Computed values

layered hexagonal AlN co-doped with 8.33 cat% Zn and 8.33 cat% Ti, held flat, pinned to the wurtzite polymorph's (0001) surface mesh, biaxial in-plane strain of -2%, cation disorder from a single Al40Zn4Ti4N48 SQS
functional: r2SCAN+rVV10
volume per cation: 18.77 Å3
c/a ratio: 1.491
in-plane film stress, averaged over the two in-plane directions (tensile > 0): -45.5 GPa

polar orthorhombic (Pca21) HfO2 with Y on 6.25% of the cation sites and compensating vacancies on 1.56% of the O sites, (001) film at +1% biaxial strain, one quasi-random Hf30Y2O63 cell, uniform polarization reversal with oxygen crossing the cation planes, through Pbcm
functional: r2SCAN+rVV10
cell volume per cation at the saddle point: 33.06 Å3
theoretical band-gap energy (at the transition state): 3.8 eV